1. ReP2 (space group C2/m): r²SCAN formation energy -0.2 eV atom⁻¹
2. KLaBe4N4 (space group P4/nbm), (0 0 1)-oriented surface: r²SCAN+rVV10 specific surface energy 0.6 J/m2